PBEsol gives V_Mn^0 (site 2 of 2) in AsAuC2Mn4 (space group P-6m2, #187) (32-atom host supercell) a mean density of states in a window of roughly ±0.4 eV centred on E_F of 0.614 states/eV per atom, a spin polarization near E_F of -14.16 %, a net spin magnetisation per cell of 28.95 μ_B and a maximum atom-resolved spin moment of 2.218 μ_B.
LDA gives a freestanding sheet of SbSe2 (space group R-3m, #166) (4 layers thick) a cleavage energy E_cl of 0.30 J/m^2.